Q: What does hybrid DFT (HSE06) give for v_Mg^0 (7-fold site) in Mg4PdAg2 in R-3m, No. 166 (relative to the pure elements, supercell of 28 atoms) (remark: doubtful: it includes the strain energy of another functional's geometry)?
A: The defect formation enthalpy ΔH_f is 1.64 eV.